Task: estimate the r²SCAN+rVV10 result for the monoclinic antimony triselenide (20$\bar{1}$) surface (C2/m, No. 12) (top layer SbSe, then Se and Sb, from the bulk band edges).
Answer: electron affinity 4.14 eV
When Sb2Se3 (Pnma) is measured, the electron affinity is 4.15 eV.

Q: What does r²SCAN+U give for the (0001) surface of CoMoF6 (R-3) (ending in Co over 3 F, from the bulk band edges)?
A: The electron affinity is 7.01 eV.

Task: estimate the HSE06 result for the (10-17) surface of MgMnGa2O6 (R3) (ending in O over Ga (out of MgGa), O and GaO, from the bulk band edges).
Answer: electron affinity 4.67 eV

Task: estimate the r²SCAN+U result for the tetragonal Ca$_{6}$MoO$_{8}$ (110) surface (I4/mmm, No. 139) (top layer Ca$_{2}$MoO$_{4}$, then O, from the bulk band edges).
Answer: electron affinity 1.73 eV

Q: What does HSE06 give for the monoclinic Cu$_{2}$CdSiSe$_{3}$S (11$\bar{2}$) surface (Cm, No. 8) (top layer Se, then Si, from the bulk band edges)?
A: The electron affinity is 4.03 eV.

Task: estimate the r²SCAN result for the (001) surface of Ba2In2O5 (C2/c) (ending in half a plane of BaO2 over In, from the bulk band edges).
Answer: electron affinity 3.90 eV

Q: What does HSE06 give for the monoclinic silver orthophosphate (10$\bar{1}$) surface (C2/c, No. 15) (top layer a half-occupied layer of Ag, then O, from the bulk band edges)?
A: The electron affinity is 4.13 eV.

Q: What does HSE06 give for the (001) surface of Ti8O15 (P-1) (ending in O over Ti2O, from the bulk band edges)?
A: The electron affinity is 3.43 eV.

Q: What does HSE06 give for the orthorhombic MgMn$_{2}$Se$_{3}$ (103) surface (Immm, No. 71) (top layer MgMn$_{2}$Se$_{3}$, then MgMn$_{2}$Se$_{3}$, from the bulk band edges)?
A: The electron affinity is 2.80 eV.

Q: What does HSE06 give for the orthorhombic AgAlTeSe (011) surface (I2$_{1}$2$_{1}$2$_{1}$, No. 24) (top layer Se, then Al, from the bulk band edges)?
A: The electron affinity is 4.08 eV.

Q: What does r²SCAN give for the (311) surface of ZrAuIn (F-43m) (ending in Au over Zr, from the bulk band edges)?
A: The electron affinity is 3.44 eV.

Q: What does r²SCAN give for the (10-10) surface of SiP2O7 (P63/m) (ending in 2 O (out of P2O3) over P2O (out of P2O3) and 2 O, from the bulk band edges)?
A: The electron affinity is 4.87 eV.

Q: What does r²SCAN give for the monoclinic Mg$_{2}$TaN$_{3}$ (110) surface (C2/c, No. 15) (top layer MgN, then Mg, from the bulk band edges)?
A: The electron affinity is 2.27 eV.

Task: estimate the HSE06 result for the monoclinic Ca$_{2}$CuF$_{8}$ (110) surface (C2/m, No. 12) (top layer F, then Ca, from the bulk band edges) (remark: The electron affinity lies outside the usual range, so it may be wrong).
Answer: electron affinity 7.34 eV

Q: What does HSE06 give for the trigonal SrNi$_{2}$F$_{6}$ (10$\bar{1}$0) surface (P$\bar{3}$1m, No. 162) (top layer SrF$_{2}$, then Ni, from the bulk band edges)?
A: The electron affinity is 0.51 eV.

Q: What does r²SCAN give for the trigonal BaCu$_{2}$GeS$_{4}$ (10$\bar{1}$0) surface (P3$_{1}$21, No. 152) (top layer a half-occupied layer of S, then S and Cu, from the bulk band edges)?
A: The electron affinity is 3.40 eV.